r2SCAN predicts that Ga9SnY2 in P4/mmm has a formation energy of -0.25 eV atom⁻¹.
r2SCAN+rVV10 gives AcKSe4 in P4/nbm a formation energy of -1.42 eV atom⁻¹.
r2SCAN gives Fe2TiGa in P4/mmm a formation energy of -0.20 eV atom⁻¹.
r2SCAN predicts that RhSn2Y2 in C2/m has a formation energy of -0.91 eV atom⁻¹.
r2SCAN predicts that AuCu4 in I4/m has a formation energy of -0.02 eV atom⁻¹.
r2SCAN gives CHo9O4Sb5 in P4/n a formation energy of -2.19 eV atom⁻¹.
r2SCAN gives N7Sr5W2 in P-1 a formation energy of -1.16 eV atom⁻¹.
r2SCAN predicts that Ge4Ni4Sc3 in Immm has a formation energy of -0.68 eV atom⁻¹.
r2SCAN predicts that NdPt2Si2 in P4/nmm has a formation energy of -1.19 eV atom⁻¹.
r2SCAN gives B6Nb2V in P6/mmm a formation energy of -0.74 eV atom⁻¹.
r2SCAN+U predicts that Mg30NiO32Sr in P4/mmm has a formation energy of -2.95 eV atom⁻¹.
r2SCAN gives TiTa(PO4)3 in R3c a formation energy of -2.76 eV atom⁻¹.
r2SCAN+rVV10 predicts that Bi2Ca2Mg in Ibam has a formation energy of -0.85 eV atom⁻¹.
r2SCAN+U gives CuFeLiO4 in Imma a formation energy of -1.33 eV atom⁻¹.
r2SCAN predicts that CrMnTaTi in F-43m has a formation energy of -0.01 eV atom⁻¹.
r2SCAN predicts that O8Rh4Y in R-3m has a formation energy of -1.40 eV atom⁻¹.